DFT results

crystal  symmetry  case  functional  isotropic surface stress f (tensile positive) [N/m]
cubic VBaO$_3$  -  (1 0 0) facet, top layer a half-occupied layer of VO$_2$, then BaO  DFT-r2SCAN  1.4
InMgYTe$_3$  Cmcm  (0 1 0) facet, top layer In, then 2 Te  r²SCAN+rVV10  0.2
CdPt$_2$Sr$_2$  Immm  (1 0 1) facet, top layer a half-occupied layer of Cd, then Sr  DFT-r2SCAN  1.4
CuAsO$_3$  R$\bar{3}$  (2$\bar{1}$$\bar{1}$9) facet, top layer CuAsO$_2$ (out of Cu$_2$As$_2$O$_5$), then O  DFT-r2SCAN  0.2